DFT results

With LAK on r2SCAN geometries, we obtain for an O atom (bonded to 1 In, 1 Ga and 1 Zn; 3.84 Å from the defect) at interstitial H (charge -1; as a hydroxyl; nearest metals Ga at 2.4 Å, Zn at 2.5 Å, Zn at 2.6 Å, In at 2.7 Å and In at 2.8 Å) in amorphous InGaZnO₄ generated with a cooling rate of 3 K/ps (remark: such values missed their lab check; a learned potential made the glass; metals trap two of the electrons, and in HSE06 such forms are almost never as stable as charge +1; includes a lasting rearrangement of the glass) a quadrupole coupling C_Q of ¹⁷O of 5.44 MHz.